Calculated properties

Within HSE06-D3(BJ)//r²SCAN+rVV10, the reaction GaCl3(g) + H* → GaCl2* + HCl(g) (exchange with a surface group; the two bonds swap partners) at a surface Si atom on Si(110):H (1.25 nm² surface cell) (remark: not checked against measurements) is found to have an E_ads of the unreacted molecule (negative = bound) of -0.71 eV.